First-principles data

LDA gives a (110)-oriented film of NbWMo (film thickness ca. 8 Å, Miller–Bravais indices {10-10} in the underlying hexagonal lattice) a density of states within about 0.2 eV of the Fermi energy of 0.919 states/eV per atom.
HSE gives hexagonal germania (remark: doubtful: two programs disagree under PBEsol) a mean NN distance of 1.736 Å and a mean interatomic distance between oxygen and its 2 nearest neighbouring atoms of 1.739 Å.
GGA-PBEsol gives Y$_4$PtIn$_3$ [P4/mmm] a formation enthalpy of -0.71 eV per atom.
HSE predicts that a neutral zirconium vacancy (site 2 of 2) in Zn$_3$Al$_2$Zr$_3$N$_8$ [Cm] (32-atom simulation cell, with respect to the elemental phases) (remark: doubtful: it includes the strain energy of another functional's geometry) has a formation energy of 10.48 eV.